First-principles data

We ran HSE06 on the (001) surface of TaNb4 in I4/m (4.9 Å film) (remark: doubtful: it includes the strain energy of another functional's geometry) and found that its surface energy is 2.39 J/m2. We ran SevenNet-0 (machine-learned potential) on a (10-10)-oriented surface of ZrPdSn in No. 194 (12.1 Å thick layer) and found that its surface energy is 1.30 J/m2. When the (100) surface of Li2BaSiTe4 in I-42m (11.2 Å film) is calculated with LDA (remark: doubtful: it includes the strain energy of another functional's geometry), the surface energy is 0.42 J/m2. When a (10-10)-oriented surface of Sc3CoAl3Sn2 in No. 189 (12.0 Å thick layer) is calculated with MACE-MPA-0 (machine-learned potential), the surface energy is 1.01 J/m2. We ran r2SCAN on a (100)-oriented surface of CrPd8 in No. 139 (4.1 Å thick layer) (remark: not the ground state; doubtful) and found that its surface energy is 1.83 J/m2. We ran r2SCAN on the (100) surface of CaPd2SiP in I4mm (8.2 Å film) and found that its surface energy is 1.19 J/m2. We ran HISS+SOC on a (010)-oriented surface of Sc3PTe in No. 11 (7.8 Å thick layer) (remark: doubtful: it includes the strain energy of another functional's geometry) and found that its surface energy is 1.34 J/m2. We ran HSE06 on a (001)-oriented surface of CdGa2SnO6 in No. 15 (11.1 Å thick layer) and found that its surface energy is 1.10 J/m2. When the (110) surface of PdNiCu in I4mm (5.6 Å film) is calculated with HSE06 (remark: doubtful: it includes the strain energy of another functional's geometry), the surface energy is 1.13 J/m2. When the (10-10) surface of Sc3CoIn in P63/mmc (5.9 Å film) is calculated with PBEsol, the surface energy is 1.13 J/m2. We ran r2SCAN on a (311)-oriented surface of body-centered cubic tantalum metal (4.5 Å thick layer) and found that its surface energy is 2.89 J/m2. In experiments on Ta (Im-3m), the mean surface energy is 2.5 J/m² (at the melting point). When the (11-20) surface of ScVB4 in P6/mmm (9.1 Å film) is calculated with LDA (remark: doubtful: it includes the strain energy of another functional's geometry), the surface energy is 3.85 J/m2. We ran MACE-MPA-0 (machine-learned potential) on the (11-20) surface of TaNiSi in R-3m (3.9 Å film) and found that its surface energy is 1.86 J/m2. When a (100)-oriented surface of Ni3Sn2Sb in No. 63 (11.8 Å thick layer) is calculated with HSE06 (remark: doubtful: it includes the strain energy of another functional's geometry), the surface energy is 1.36 J/m2. We ran vdW-DF on a (001)-oriented surface of potassium tantalum oxide in No. 15 (10.5 Å thick layer) (remark: doubtful: it includes the strain energy of another functional's geometry) and found that its surface energy is 0.57 J/m2. When a (10-11)-oriented surface of Pt4Ag in No. 166 (7.2 Å thick layer) is calculated with r²SCAN+D3(BJ)-ATM (remark: doubtful: it includes the strain energy of another functional's geometry), the surface energy is 2.05 J/m2. When a (100)-oriented surface of TiCo2Al in No. 44 (6.2 Å thick layer) is calculated with PBEsol, the surface energy is 2.64 J/m2. When a (100)-oriented surface of V5Ir in No. 65 (8.5 Å thick layer) is calculated with PET-MAD-S 1.6 (machine-learned potential), the surface energy is 2.83 J/m2. We ran PET-OMAD-S (machine-learned potential) on the (11-20) surface of V2Ru3Ge2 in R3m (4.1 Å film) and found that its surface energy is 2.05 J/m2. When a (001)-oriented surface of Ti3V2N4 in No. 12 (12.4 Å thick layer) is calculated with r2SCAN, the surface energy is 2.67 J/m2. We ran PET-OMAD-S (machine-learned potential) on a (110)-oriented surface of NbMo in No. 221 (9.0 Å thick layer) and found that its surface energy is 2.70 J/m2. When a (10-10)-oriented surface of Y3RuIn3Ge2 in No. 189 (12.5 Å thick layer) is calculated with MS0 (remark: doubtful: it includes the strain energy of another functional's geometry), the surface energy is 1.16 J/m2. We ran LDA on a (010)-oriented surface of V2CuGa in No. 11 (9.4 Å thick layer) (remark: doubtful: it includes the strain energy of another functional's geometry) and found that its surface energy is 2.26 J/m2. We ran AM05 on the (100) surface of InGaAs2 in P-4m2 (18.7 Å film) (remark: doubtful: it includes the strain energy of another functional's geometry) and found that its surface energy is 0.54 J/m2. When the (010) surface of MgCdSSe in Cm (4.2 Å film) is calculated with r²SCAN+D4, the surface energy is 0.48 J/m2. We ran PBEsol on the (110) surface of NpSe in Fm-3m (10.1 Å film) and found that its surface energy is 1.30 J/m2. When a (10-10)-oriented surface of Y3Pt2AuZn3 in No. 189 (12.6 Å thick layer) is calculated with MACE-MPA-0 (machine-learned potential), the surface energy is 1.27 J/m2. We ran PBEsol on the (110) surface of Fe6Co in I4/mmm (4.0 Å film) and found that its surface energy is 2.82 J/m2. When a (100)-oriented surface of AgCu2PSe4 in No. 121 (5.7 Å thick layer) is calculated with PBEsol, the surface energy is 0.44 J/m2. We ran r2SCAN on the (0001) surface of Au2Cu3 in R-3m (10.7 Å film) and found that its surface energy is 1.36 J/m2. In experiments on Cu0.6Au0.4 (alloy), the mean surface energy is 0.93 J/m² (1123 K). We ran r²SCAN+SOC on a (010)-oriented surface of Sc3Hf2ZrN6 in No. 12 (4.8 Å thick layer) (remark: doubtful: it includes the strain energy of another functional's geometry) and found that its surface energy is 3.30 J/m2. We ran PBEsol on the (100) surface of V2AgO6 in P-1 (10.4 Å film) and found that its surface energy is 0.38 J/m2.